Simulation summary

| Crystal | Space group | Functional | Result |
|---|---|---|---|
| cesium plutonium vanadium selenide (CsPuVSe₄) | P2₁/m, monoclinic | r2SCAN+rVV10 | absolute value of the spin moment μ_S at the Pu site (SOC included) 4.70 μB; absolute value of the spin moment μ_S at the V site (SOC included) 0.99 μB; total spin moment M_spin with spin–orbit coupling (SOC) 5.85 μB per formula unit |
| CeCuOTe | P21/m | r²SCAN | absolute value of the spin moment μ_S at the Ce site (SOC included) 0.92 μB; total spin moment M_spin with spin–orbit coupling (SOC) 0.99 μB per formula unit |
| rubidium potassium plutonium iodide (RbK₂PuI₈) | P1̄, triclinic | r2SCAN+U | absolute value of the spin moment μ_S at the Pu site (SOC included) 4.27 μB; total spin moment M_spin with spin–orbit coupling (SOC) 0.18 μB per formula unit |
| Pu1 S1 Se1 | P2₁/c, monoclinic | r²SCAN | absolute value of the spin moment μ_S at the Pu site (SOC included) 4.62 μB; total spin moment M_spin with spin–orbit coupling (SOC) 4.89 μB per formula unit |